| Formula | Method | Remark | Resistance-area product [fΩ m²] | Average reflection probability R [%] | Landauer conductance per unit area [×10¹⁵ S/m²] |
|---|---|---|---|---|---|
| hcp Os bicrystal boundary of symmetric tilt type, GB plane (20-25), tilt axis [1-210] | r2SCAN + Landauer transport | this method missed its lab check; a lower structure may exist; may depend on the cell's size; may not be converged | 0.823 | 54.9 | 0.6663 |